First-principles data

- In2SeS2 (space group P-3m1): r2SCAN+rVV10 shifted to the HSE06 gap ordinary refractive index at 589 nm 2.94, c-axis refractive index at 589 nm 3.11
- BaRh2Ge2 (space group Fddd): r2SCAN meta-GGA ρλ product along the least favorable axis 34.0 ×10⁻¹⁶ Ω m²